First-principles data

CoF3 in Pnma by r2SCAN+U fit to orders => magnon bandwidth W from a fit to the energies of magnetic configurations 74 meV, Weiss constant from a fit to ordered spin states -604 K, magnon speed from a fit to the energies of magnetic configurations 24.4 km s⁻¹, MFA antiferromagnetic transition temperature T_N by energy-mapping analysis 567 K
4H-MnSrO₃ by r2SCAN+U fit to orders => magnon bandwidth W from a fit to the energies of magnetic configurations 44 meV, Weiss constant from a fit to ordered spin states -301 K, magnon speed from a fit to the energies of magnetic configurations 13.2 km s⁻¹, MFA antiferromagnetic transition temperature T_N by energy-mapping analysis 261 K
MnCl₂ in No. 60 by r2SCAN+U+rVV10 fit to orders => magnon bandwidth W from a fit to the energies of magnetic configurations 16 meV, Weiss constant from a fit to ordered spin states -132 K, magnon speed from a fit to the energies of magnetic configurations 6.1 km s⁻¹; vs expt.: MnCl2 (trigonal, R-3m): Curie-Weiss temperature = -3.3 K
AgInCr4Se8 in F-43m by r2SCAN fit to orders => magnon bandwidth W from a fit to the energies of magnetic configurations 82 meV, Weiss constant from a fit to ordered spin states 356 K, spin wave stiffness coefficient from exchange constants fitted to spin configurations 112 meV Å²
VLuO₃ perovskite by r2SCAN fit to orders => magnon bandwidth W from a fit to the energies of magnetic configurations 62 meV, Weiss constant from a fit to ordered spin states 133 K, spin wave stiffness coefficient from exchange constants fitted to spin configurations 87 meV Å²; vs expt.: Curie-Weiss temperature = -220 K (distorted perovskite, annealed sample, magnetic susceptibility)
MnF₃ in No. 175 by r2SCAN+U fit to orders => magnon bandwidth W from a fit to the energies of magnetic configurations 58 meV, Weiss constant from a fit to ordered spin states 264 K, spin wave stiffness coefficient from exchange constants fitted to spin configurations 67 meV Å²; vs expt.: MnF3 (C2/c): Curie-Weiss temperature = 8 K (Curie-Weiss fit 90 to 290 K, magnetic susceptibility)
MnLaO₃ in No. 14 by r2SCAN+U fit to orders => magnon bandwidth W from a fit to the energies of magnetic configurations 223 meV, Weiss constant from a fit to ordered spin states 833 K, spin wave stiffness coefficient from exchange constants fitted to spin configurations 230 meV Å²; vs expt.: MnLaO3 (Pnma): Curie-Weiss temperature = 40 K